First-principles data

Formula & Symmetry & System & Functional & Remark & Result \\
\hline
orthorhombic Zr3V2N5 & #71 & - & MACE-MPA-0 (machine-learned potential) & without LO-TO splitting & top zone-centre optical mode 543 cm^-1 \\
Pt3Cd3SnSb & Pm & -1% biaxial strain in the (100) plane & PET-OMat-S (machine-learned potential) & - & atomic volume 21.1 Å³ per atom \\
GaAl2AsSb2 & Imm2 & at 3 GPa & PBEsol & - & theoretical Eg (direct) 0.672 eV \\
trigonal Ru5Co & #164 & - & SevenNet-l3i5 (machine-learned potential) & - & atomic volume 13.5 Å³ per atom \\
orthorhombic Si2GeO6 & #21 & (001) plane strained biaxially by +2.25% & PBEsol & - & cell parameter a 5.258 angstrom; unit-cell edge length b 9.251 angstrom; lattice parameter c 5.506 angstrom; density 2.787 g cm⁻³; average nearest-neighbor distance 1.636 angstrom; d_min(Ge–first shell) 1.736 angstrom \\
orthorhombic ScFeRh & #74 & (001) plane strained biaxially by -3% & PET-OMat-S (machine-learned potential) & - & E(ε) − E(0) 13.18 meV/atom; average in-plane stress (σxx + σyy)/2 (tensile > 0) -4.207 GPa \\
tetragonal Ti2Co3Al3 & #115 & - & EAM (force field) & - & compression modulus 130 GPa \\
corundum-type In2O3 & #167 & - & r²SCAN & doubtful: two programs disagree under PBEsol & direction-averaged hole mass mh (harmonic mean) 1.660 m_e \\